Calculated properties

Calculations on P4 W1 [#15] with DFT-PBEsol (remark: doubtful) yield an electron-phonon coupling constant λ of 0.108 and an electrons' mean free path at 300 K of 28.36 nm.